cubic francium rubidium ruthenium fluoride (Fr2RbRuF6) (#225); r2SCAN; size of the spin moment per ruthenium atom with spin-orbit interaction included 0.64 Bohr magnetons; total spin moment (SOC included) 0.99 μB per formula unit
tetragonal calcium manganese phosphide (CaMnP2) (#129); r2SCAN; magnetization M 0.00 μB per atom
trigonal V10Ge6B (#162); r2SCAN; per-atom electron population of the occupied V(3d) states 4.0; centroid of the occupied V 3d PDOS (E_F = 0) -2.11 eV; per-atom electron population of the occupied Ge(4s) states 1.3; centroid of the occupied Ge 4s PDOS (E_F = 0) -9.79 eV; per-atom electron population of the occupied Ge(4p) states 3.1; centroid of the occupied Ge 4p PDOS (E_F = 0) -3.96 eV
HfNiPt6 (P4/mmm); r2SCAN; size of the spin moment per nickel atom with spin-orbit interaction included 1.09 Bohr magnetons
monoclinic Ca3Mg7Zn4 intermetallic (#12); r2SCAN; bare Drude plasma energy 4.83 eV; minimum Drude plasma frequency over polarization directions 3.94 eV; ħω of the lowest plasmon 10.93 eV; LSPR quality factor −ε′/ε″ (λ = 633 nm) 1.7; solar absorptance α_s (opaque) 21 %; daylight transmittance of a 10 nm film 36 %
Mg14CoVO16 (P4/mmm); r2SCAN+U; ΔH_f -2.87 eV per atom
monoclinic NaNbO2F2 (#14); r2SCAN; c-axis hole effective mass 4.3 m_0; m_h* along b 5.2 m_0
orthorhombic potassium plutonium chloride (K2PuCl5) (#62); r2SCAN+U; size of the spin moment per plutonium atom with spin-orbit interaction included 4.58 Bohr magnetons; total spin moment (SOC included) 4.86 μB per formula unit
tetragonal Sr3ScSn12 intermetallic (#123); r2SCAN; ΔH_f -0.34 eV per atom
tetragonal cadmium(II) oxide (CdO) (#136); r2SCAN; energy above the hull (EAH) 107 meV per atom; cohesion energy 3.10 eV per atom; ρ 6.28 g/cc [expt.: CdO (cubic, Fm-3m): density 8150 kg/m³ (298 K); CdO (rocksalt, Fm-3m): cohesive energy 3.2 eV per atom]
Na2BiIO6 (P21/c); r2SCAN; energy above the hull (EAH) 0.0 meV per atom; cohesion energy 3.41 eV per atom; ρ 6.07 g/cc; formation energy E_f calculated with spin–orbit coupling (SOC) -1.073 eV per atom
orthorhombic niobium palladium germanide (NbPd2Ge3) (#26); r2SCAN; atomic volume 16.4 A^3/atom
rhombohedral potassium lithium aluminum fluoride (K2LiAl3F12) (#166); r2SCAN; effective mass of electrons 0.61 m_0
monoclinic La4Ti5Si4O22 (#12); HSE06; max. abs. magnetic moment per Ti atom (within atomic spheres) 0.70 Bohr magnetons
SrPtZn2 (Cmcm); r2SCAN; stiffness coefficient c11 103 GPa; stiffness coefficient c12 28.6 GPa; stiffness coefficient c13 60.1 GPa; stiffness coefficient c22 76.7 GPa; stiffness coefficient c23 24.3 GPa; stiffness coefficient c33 72.4 GPa
cubic TiWMoMn intermetallic (#216); r2SCAN; interband ε_2 at 0.5 eV 69; interband ε_2 at 0.75 eV 48; interband ε_2 at 1 eV 37; interband ε_2 at 1.25 eV 32; interband ε_2 at 1.5 eV 32; interband ε_2 at 2 eV 29